Simulation summary

| compound | space group | method | lattice parameter a [angstrom] | c lattice constant [angstrom] | expt. |
|---|---|---|---|---|---|
| Au2Lu | I4/mmm, No. 139 | HSE06 | 3.660 | 8.979 | a = 3.623, c = 8.875 Å (MoSi2 type) |